Simulation summary

PET-OMat-S (machine-learned potential) gives NiPd₅Ag₂ (P2/m) an energy of formation of 0.0 eV per atom.
DFT-PBEsol gives InB4N5 (I-4m2) (remark: without LO-TO splitting) a top optical phonon of 1130 cm⁻¹.
LMBJ gives ordered Al₀.₂₅In₀.₂₅Ga₀.₅Sb₀.₇₅As₀.₂₅ (Cm) a calculated smallest direct gap of 0.803 eV.
DFT-r2SCAN predicts that Sr₄H₃F₅ (P4̄3m) has a bulk modulus of 59 GPa.
DFT-PBEsol gives LaCuSb (I4₁md) a bulk modulus of 83 GPa.
PET-OMat-S (machine-learned potential) predicts that ordered In₀.₅Al₀.₅Te (I4/mcm) has an energy of formation of -0.4 eV per atom.
r2SCAN+D3(BJ) gives NbMoS₃Se (P3m1) (uniaxial strain ∥ [112̄0]: +0.75%) (remark: without LO-TO splitting) a top optical phonon of 425 cm⁻¹.
HSE06+BSE gives YScV₂O₈ (I4̄m2) a binding energy of the lowest direct exciton of 0.812 eV and a refractive index at 589 nm with excitons of 2.234.
PBEsol+D3(BJ) gives Ag₃SbS₂Se₂ (C2) (remark: doubtful: it includes the strain energy of another functional's geometry) an energy of formation of 0.0 eV per atom.
PET-OMat-S (machine-learned potential) gives HfRhPtMg (I4̄m2) a lowest optical phonon at the zone centre (negative if imaginary) of 120.1 cm⁻¹.
r2SCAN50 predicts that Zn₂Cd₄SeTe₅ (P3m1) ((0001) in-plane biaxial strain of -1.5%) has a calculated smallest direct gap of 3.654 eV.
MS0 gives Ir2CuGa (Fm-3m) (on the lattice of Ir2CuAl) a density of states within about 0.2 eV of the Fermi level of 0.974 states/eV per atom and a mean Fermi velocity of 3.823 10⁵ m/s.
DFT-HSE06 gives Gd3ZrO (P-4m2) (-4.5% uniaxial strain along [001], other dimensions held) a net moment of 0.0 μB per atom.
DFT-PBEsol gives Cu2In2SO3 (Cm) a Poisson's ratio (Hill average) of 0.359, a longitudinal speed of sound in a polycrystal of 4.391 km/s, a transverse speed of sound in a polycrystal of 2.060 km/s and an elastic Debye temperature of 283.3 K.
In experiments on CaO (Fm-3m), the density is 3.32 g/cm³ (293 K, approximate). DFT-r2SCAN gives B3 calcium oxide a density of 2.629 g/cm³, a mean distance to the nearest neighbour of 2.257 Å, a lattice constant a of 5.213 Å and a shortest distance from Ca to another atom of 2.257 Å.
Stillinger-Weber (force field) predicts that Cd4S2SeTe (Amm2) (remark: without LO-TO splitting) has a top optical phonon of 364 cm⁻¹.